DFT results

| Crystal | Case | Method | Remark | log10(R_Co(0001)/R_SiO2) for uptake at 250 °C |
|---|---|---|---|---|
| bare Co(0001) versus amorphous SiO2 with 4.1 OH per nm² | initial uptake of MoCl5 after the inhibitor (dimethylamino)trimethylsilane (100 Pa; a layer with a one-molecule gap in each cell wherever it stays), precursor at 10 Pa | transition-state theory on optB88-vdW//r2SCAN+rVV10 (no better than guessing on published processes) | r2SCAN+rVV10 missed its lab check on sticking probabilities; first steps on ideal surfaces, not a film's selectivity; one patch of a glass that a learned potential made; the slab has a lower form; this approach missed its lab check on selectivity; uptake on Co(0001) is rough | 5.6 |